compound; space group; functional; remark; magnetic moment [μB per atom]
Gd3InC; Pm-3m; r2SCAN; -; 0.0
VMnK2Cl6; No. 14; PBE; -; 0.2
OsNa3O5; No. 152; r2SCAN; -; 0.0
Be2ThGe2; No. 129; r2SCAN; -; 0.0
SiNCl; No. 29; PBE; -; 0.0
GaFeLa2O6; No. 148; r2SCAN; -; 0.0
Rh2NbB2; No. 9; r2SCAN; -; 0.0
FeNiF6; No. 2; r²SCAN+U; the magnetic order is undecided; 0.1
Na2PbCl4; I4/mmm; r²SCAN+rVV10; -; 0.0
double perovskite barium zinc tungstate; -; PBE; -; 0.0
ZrCrSi; P4/nmm; PBE; -; 0.0
Be2Rh2Gd; No. 164; PBE; -; 0.0